Simulation summary

An H atom (neighbours Zn at 1.75 Å (which has 3 O), In at 1.87 Å (4 O); nearest O at 2.76 and 2.76 Å; H at 2.13 Å) at an O vacancy holding two H (charge +1; as two H on metals; the missing O was bonded to 2 In, 1 Ga and 1 Zn; nearest metals In at 2.1 Å, Zn at 2.2 Å, Ga at 2.3 Å, In at 2.7 Å and Zn at 3.1 Å) in amorphous InGaZnO4 was studied in LAK on r2SCAN geometries (remark: a learned potential made the glass; the structure isn't a minimum in HSE06; this form is never the stable one in HSE06), where its Fermi contact term of the ¹H hyperfine interaction equals 56.6 MHz, its A_min(¹H) (hyperfine principal value of smallest magnitude) equals 52.5 MHz, its ¹H hyperfine interaction along the principal axis of second-strongest coupling equals 53.5 MHz and its largest-magnitude principal value of the ¹H hyperfine tensor equals 63.8 MHz.
An H that isn't a hydroxyl's at an O vacancy holding one H (charge 0; with one electron trapped on metals) in amorphous In-Zn mixed oxide with a molar In-to-Zn ratio of 1:2 was studied in r²SCAN (remark: not checked against measurements; a learned potential made the glass; such forms are almost never the stable ones; most sites may ionize in a larger cell), where its ¹H hyperfine Fermi contact term (5-site average) equals 15 MHz, its minimum isotropic ¹H HFCC across 5 sites equals 9 MHz, its max. a_iso(¹H) over 5 sites equals 31 MHz and its 1σ scatter of the ¹H Fermi contact coupling over 5 sites equals 9.00 MHz.